Simulation summary

Mg₄Te₃Se [No. 186] | WC (remark: doubtful: it includes the strain energy of another functional's geometry) | energy of mixing from MgTe and MgSe in the P63mc structure 7.005 meV/atom